Nb2BN (Cmcm): theory against experiment

Density. Experiment gives 7.85 g/cm³ (orthorhombic, powder, X-ray density, nitrogen-deficient Nb2BN(1-x), X-ray diffraction). Calculations give 7.95 g/cm³ with r2SCAN+rVV10, 7.86 g/cm³ with PBE, 8.06 g/cm³ with PBEsol and 7.92 g/cm³ with r²SCAN.